Calculated properties

Ca2Rh2In (Immm)
functional: r2SCAN meta-GGA
field gradient Vzz (Ca): -2.74 ×10²¹ V/m²
field gradient's asymmetry (Ca): 0.51
quadrupole coupling size (Ca): 2.70 MHz
highest NQR line (Ca): 0.563 MHz
field gradient Vzz (Rh): -6.60 ×10²¹ V/m²
field gradient's asymmetry (Rh): 0.08

ZnSnSbP (Cc)
functional: r2SCAN+rVV10
field gradient Vzz (Zn): -3.08 ×10²¹ V/m²
field gradient's asymmetry (Zn): 0.65
quadrupole coupling size (Zn): 9.10 MHz
highest NQR line (Zn): 2.55 MHz
field gradient Vzz (Sn): -1.83 ×10²¹ V/m²
field gradient's asymmetry (Sn): 0.66

C10H9CuN3O6PV (P-1)
functional: r2SCAN+rVV10
field gradient Vzz (Cu): -14.3 ×10²¹ V/m²
field gradient's asymmetry (Cu): 0.88
quadrupole coupling size (Cu): 76.0 MHz
highest NQR line (Cu): 42.7 MHz
field gradient Vzz (V): -4.63 ×10²¹ V/m²
field gradient's asymmetry (V): 0.63

Pt8Ga2As (P4/mmm)
functional: r2SCAN meta-GGA
field gradient Vzz (Ga): -0.23 ×10²¹ V/m²
field gradient's asymmetry (Ga): 0.00
quadrupole coupling size (Ga): 0.948 MHz
highest NQR line (Ga): 0.474 MHz
field gradient Vzz (As): 1.87 ×10²¹ V/m²
field gradient's asymmetry (As): 0.00